DFT results

At the DFT (PBE) level, In3GaTe4 [I422] (+4.5% biaxial strain in the (001) plane) shows an energy relative to the unstrained cell of 13.03 meV/atom and a mean in-plane stress, positive in tension of 1.462 GPa.

According to PET-OMat-S (machine-learned potential), C14 Laves phase TiFe2 [P6_3/mmc, no. 194] (-1.6% equibiaxial strain in (0001)) has an energy relative to the unstrained cell of 4.786 meV/atom and a mean in-plane stress, positive in tension of -3.829 GPa.

At the GFN1-xTB (tight binding) level, In4P2AsSb [P-4m2, no. 115] (-0.75% equibiaxial strain in (001)) shows an energy relative to the unstrained cell of 0.598 meV/atom and a mean in-plane stress, positive in tension of -0.439 GPa.

At the DFT (PBEsol) level, tetragonal strontium stannate (+1.5% [001] uniaxial strain) shows an energy relative to the unstrained cell of 2.026 meV/atom and a uniaxial stress, positive in tension of 3.370 GPa.

At the SevenNet-l3i5 (machine-learned potential) level, AuCdSn2 [P-6m2, no. 187] (-1.2% [11-20] uniaxial strain) shows an energy relative to the unstrained cell of 0.180 meV/atom and a uniaxial stress, positive in tension of -0.189 GPa.

According to DFT (PBE), HfZr3Ti2N6 [Amm2, no. 38] (-3% equibiaxial strain in (001)) has an energy relative to the unstrained cell of 43.20 meV/atom and a mean in-plane stress, positive in tension of -21.54 GPa.

According to PET-MAD-S 1.6 (machine-learned potential), LaY4N5 [R-3m] (-1% biaxial strain in the (0001) plane) has an energy relative to the unstrained cell of 3.186 meV/atom and a mean in-plane stress, positive in tension of -3.357 GPa.

At the DFT-LDA level, 3R-MoSe2 [R3m] (-0.5% biaxial strain in the (0001) plane) shows an energy relative to the unstrained cell of 0.703 meV/atom and a mean in-plane stress, positive in tension of -1.147 GPa.